compound & symmetry & system & theory & remark & density of states N(E) averaged over approximately E$_F$ ± 0.4 eV [states/eV per atom] \\
\hline
ruthenium iridium silicide RuIr$_3$Si$_8$ & Cmmm & - & GGA-PBE & - & 0.428 \\
PtSSe & C2/m & Sb substituting for Pt (next to 2 S and 4 Se), 25% Sb & r²SCAN+rVV10 & doubtful & 0.288 \\
Ti$_2$NbCN$_2$ & Imm2 & P-for-N substitution (P$_\text{N}$) (site 2 of 2), P doping level: 10% & r²SCAN+rVV10 & - & 0.383 \\
Sc2Nb2BC & Cm & Hf substituting for Sc (site 3 of 3), 25% Hf & GGA-PBE & - & 0.546 \\